[LDA on r2SCAN geometries] hexagonal Si (P63/mmc), (11-20) prismatic stacking fault, R = 1/2[1-101] (remark: not checked against measurements): fault energy per unit area = 560 mJ/m²
[optB88-vdW//rev-vdW-DF2] reaction H2* → 2 H* on Ru(0001) precovered with 1.9 dmbd per nm², 1.59 nm² cell, dmbd: 2,3-dimethylbutadiene (remark: the same calculation in rev-vdW-DF2 missed its lab check on clean surfaces' barriers; an adsorbed state may be short-lived): activation energy from the adsorbed reactant = 0.01 eV
[HSE06 on r2SCAN+rVV10 geometries] antipolar orthorhombic Pbca HfO2 with a neodymium cation fraction of 18.8% and a compensating oxygen-vacancy concentration of 4.69% of O sites, zero pressure, one Hf26Nd6O61 SQS (remark: not checked against measurements; the polar phase is strongly distorted; the antipolar phase is strongly distorted; 4f levels left out): energy of the highest filled state with respect to the polar Pca2_1 phase's, with the anions as the alignment reference = -0.01 eV, conduction band minimum relative to that of the polar Pca21 phase (aligned at the anions) = 0.05 eV
[RPBE//rev-vdW-DF2] cyclo[CH2CHCHCHCHCH] adsorbed on Mo/Si-terminated tetragonal MoSi2(110) (remark: the same calculation in rev-vdW-DF2 missed its lab check): formation energy (reference species: CH4(g), H2(g)) = 7.43 eV
[transition-state theory on r2SCAN+rVV10] isolated Mo adatom on Cu(111) with 25% Pd in the top layer (remark: not checked against measurements; the added element's arrangement is assumed): rate constant k_hop(25 °C) per path, easiest direction = 9.2e+09 s⁻¹, rate constant k_hop(100 °C) per path, easiest direction = 2.4e+10 s⁻¹
[ωB97M-V without VV10//ωB97X-D3(BJ)] gaseous BCl(OH)2, name: chlorodihydroxyborane: dipole moment = 1.04 D
[HSE06 hybrid DFT] V_O–2F complex near the interface of a-Al2O3 on a-InGaZnO4, d_int = 2.0 Å (in a-Al2O3, from interface #2) (remark: one site in one model): net spin magnetic moment in charge state 0 = 0.00 μB
[scalar-relativistic r2SCAN] isolated neutral Mn–Sr diatomic system, lowest electronic state found, classical scattering, repulsive part of the potential, Sr projectile on a stationary Mn target, lab-frame energy (remark: not checked against measurements): nuclear contribution to the stopping cross section at 259 eV = 466 eV Å², nuclear contribution to the stopping cross section at 778 eV = 881 eV Å², nuclear contribution to the stopping cross section at 2595 eV = 1620 eV Å², nuclear contribution to the stopping cross section at 7785 eV = 2450 eV Å²